Calculated properties

At the GGA-PBEsol level, AgNiPdSn (space group Amm2) shows a density of states within about 0.2 eV of the Fermi level of 0.469 states/eV per atom. According to GGA-PBE, sodium cadmium silicide (Na2CdSi) (space group F-43m) has a bulk modulus of 33 GPa. According to DFT-LDA, WCrP2Cl2 (space group P-6m2) (remark: doubtful: it includes the strain energy of another functional's geometry) has a formation energy of -0.14 eV/atom. At the GGA-PBE level, MgCdSTe (space group R3m) (remark: doubtful) shows a mean electronic relative permittivity of 6.313 and a long-wavelength refractive index (mean over directions) of 2.513. According to MACE-MPA-0 (machine-learned potential), copper zinc oxide (CuZnO2) (space group P3m1) has a volume of 12.1 Å³/atom. According to DFT-LDA, L12 Pt3Mn (space group Pm-3m) (spins ferromagnetic) has a formation energy of -0.24 eV/atom. According to Stillinger-Weber (force field), Zn2SeTe (space group P2) (remark: doubtful: it relaxed to a cell whose proportions differ from the given one's by over 8%) has a bulk modulus of 93 GPa. According to r²SCAN, Ti2Mo2C3 (space group R3m) has a formation energy of -0.42 eV/atom. At the DFT-LDA level, manganese palladium telluride (MnPdTe2) (space group P-3m1) (under uniaxial strain of -1.5% in the [0001] direction, other dimensions fixed) shows a magnetic moment of 0.86 μB/atom. According to GGA-PBEsol, SnSi3O8 (space group C2/m) (-1% isotropic strain within the (010) plane) has a volume of 8.7 Å³/atom. At the MS2 level, thallium lead iodide (TlPbI3) (space group Pm-3m) (under an applied pressure of 6 GPa) shows a lowest optical phonon at the zone centre (negative if imaginary) of -65.08 cm⁻¹. At the GGA-PBEsol level, sodium platinum chloride (Na2PtCl6) (space group Fm-3m) shows a lowest optical phonon at the zone centre (negative if imaginary) of -81.12 cm⁻¹, a mean electronic relative permittivity of 3.620, a long-wavelength refractive index (mean over directions) of 1.903 and a birefringence (extraordinary less ordinary index) of 0.000.